Simulation summary

At the GGA-PBEsol level, Cr8Mn (I4/mmm) shows a formation energy of 0.01 eV/atom. At the optB86b-vdW level, AlCl3LiNb2Se4 (R3) shows a formation energy of -1.28 eV/atom.